formula, symmetry, system, functional, WF [eV]
(2 1 2) tetragonal NaIn2Ga surface, No. 123, -, r²SCAN+rVV10, 3.70
(1 0 -1) monoclinic LiMgAg3 surface, No. 11, -, DFT-r2SCAN, 3.44
(2 2 1) B2 ZrZn surface, -, -, r²SCAN+rVV10, 3.75
(2 1 1) orthorhombic BaAu3Cd2 surface, No. 62, -, DFT-r2SCAN, 3.38
In11S16, P-4m2, (111) surface, DFT-r2SCAN, 5.74
ZrGe2, Cmcm, (131) surface, DFT-PBEsol, 4.30
Hg8In, I4/mmm, (631) surface, r²SCAN+rVV10, 4.25
TbBi, Fm-3m, (100) surface, r²SCAN+rVV10, 4.04
(1 1 1) cubic Ti2WPd surface, No. 225, -, DFT-r2SCAN, 3.97
(1 1 1) orthorhombic diniobium carbide surface, No. 60, -, DFT-r2SCAN, 3.46
(0 1 1) orthorhombic La3As2Cl surface, No. 71, -, DFT-r2SCAN, 2.59
(0 0 1) tetragonal Cd11In surface, No. 141, -, DFT-r2SCAN, 4.10
(1 1 1) AuCu3-type LuGa3 surface, -, -, DFT-r2SCAN, 4.16
(1 0 2) monoclinic Sc3ZrN3 surface, No. 12, -, DFT-r2SCAN, 2.40
(0 4 1) orthorhombic NdCrB4 surface, No. 55, -, DFT-r2SCAN, 3.69
(1 0 -3) monoclinic Gd2Cu2As3O surface, No. 11, -, DFT-r2SCAN, 3.76
(1 1 1) tetragonal dizirconium silicide surface, No. 140, -, r²SCAN+rVV10, 3.74
Ba3In, P63/m, (11-21) surface, DFT-r2SCAN, 2.53
(1 1 2) tetragonal MnGaSn surface, No. 139, -, DFT-r2SCAN, 4.16
(1 1 2) orthorhombic HfCuSi surface, No. 62, -, DFT-r2SCAN, 4.32
(0 0 1) triclinic V5C2 surface, No. 2, -, DFT-r2SCAN, 4.45
(2 1 1) Cu3Au-type Ni3Pt surface, -, -, DFT-r2SCAN, 4.69
Sc2SiS, I41/amd, (100) surface, r²SCAN+rVV10, 4.13
MgZnGa2, Pnma, (010) surface, DFT-r2SCAN, 4.19
(1 1 2) tetragonal LaPdIn5 surface, No. 123, -, r²SCAN+rVV10, 3.97
(2 2 1) tetragonal CaMg4Sn2 surface, No. 136, -, DFT-r2SCAN, 3.80
(1 0 -1) monoclinic HfZr4N surface, No. 15, -, DFT-r2SCAN, 3.21
(1 1 1) tetragonal LaCuAl6 surface, No. 123, -, DFT-r2SCAN, 4.13
(1 0 0) orthorhombic Er3Tl surface, No. 62, -, DFT-r2SCAN, 3.47
(2 2 1) orthorhombic LaNi4Pt surface, No. 65, -, DFT-r2SCAN, 3.70
(2 1 1) cubic Ta2Co6B surface, No. 225, -, DFT-r2SCAN, 4.66
(3 0 1) tetragonal Ru4Rh5 surface, No. 139, -, DFT-r2SCAN, 5.06